{"compound": "TaRuRhCo", "space_group": "Pmmm", "method": "PBEsol", "remark": "without LO-TO splitting", "highest phonon wavenumber at q = 0 (without LO–TO splitting) [1/cm]": 232}
{"compound": "InGa2ScN4", "space_group": "P3m1, #156", "system": "uniaxial [0001] strain of +1%, laterally clamped", "method": "PBEsol", "remark": "without LO-TO splitting", "highest phonon wavenumber at q = 0 (without LO–TO splitting) [1/cm]": 669}
{"compound": "ZrPtSe4", "space_group": "P2/m", "system": "+2.25% shear strain between [001] and [010]", "method": "SevenNet-0+D3(BJ) (machine-learned potential)", "remark": "without LO-TO splitting", "highest phonon wavenumber at q = 0 (without LO–TO splitting) [1/cm]": 206}
{"compound": "AuGaCl4", "space_group": "C2/m", "method": "MACE-MPA-0+D3(BJ) (machine-learned potential)", "remark": "without LO-TO splitting", "highest phonon wavenumber at q = 0 (without LO–TO splitting) [1/cm]": 267}
{"compound": "L12 NaPb3", "method": "PET-OMat-S (machine-learned potential)", "remark": "without LO-TO splitting", "highest phonon wavenumber at q = 0 (without LO–TO splitting) [1/cm]": 132}
{"compound": "GeHf2N4", "space_group": "P21/m, #11", "method": "PBEsol", "remark": "without LO-TO splitting", "highest phonon wavenumber at q = 0 (without LO–TO splitting) [1/cm]": 880}
{"compound": "Sr2PdO3", "space_group": "Immm, #71", "system": "uniaxial [001] strain of +2%, laterally clamped", "method": "PBEsol", "remark": "without LO-TO splitting", "highest phonon wavenumber at q = 0 (without LO–TO splitting) [1/cm]": 646}
{"compound": "Cu3Ga", "space_group": "Pm-3m", "system": "on the lattice of Ni3Ga", "method": "PBEsol", "remark": "without LO-TO splitting", "highest phonon wavenumber at q = 0 (without LO–TO splitting) [1/cm]": 287}
{"compound": "SnGe2S3", "space_group": "Immm, #71", "method": "PBEsol", "remark": "without LO-TO splitting", "highest phonon wavenumber at q = 0 (without LO–TO splitting) [1/cm]": 220}
{"compound": "K2HgF2Cl2", "space_group": "I4/mmm, #139", "method": "PET-MAD-S 1.6 (machine-learned potential)", "remark": "without LO-TO splitting", "highest phonon wavenumber at q = 0 (without LO–TO splitting) [1/cm]": 418}
{"compound": "Hg6SSe4Te", "space_group": "P3m1", "method": "PET-OMat-S (machine-learned potential)", "remark": "without LO-TO splitting", "highest phonon wavenumber at q = 0 (without LO–TO splitting) [1/cm]": 226}
{"compound": "CuPSe2", "space_group": "R3m, #160", "method": "SevenNet-0 (machine-learned potential)", "remark": "without LO-TO splitting", "highest phonon wavenumber at q = 0 (without LO–TO splitting) [1/cm]": 324}